Computed values

Formula & Case & Functional & Remark & Lower principal strain of the bottom electrode to fit the film (positive if tensile) [%] & Higher principal strain of the bottom electrode to fit the film (positive if tensile) [%] & Lower principal strain of the top electrode to fit the film (positive if tensile) [%] & Higher principal strain of the top electrode to fit the film (positive if tensile) [%] \\
\hline
a shorted capacitor of tetragonal (P4mm) PbTiO3 (001) on SrO-ended SrRuO3(001) and under Pt(001) & 17 cation planes thick, ending in TiO2, cubic perovskite SrRuO3 and fcc Pt strained to fit the film, abrupt single-domain model & r2SCAN+rVV10 & not checked against measurements & -1.0 & -1.0 & -1.4 & -1.4 \\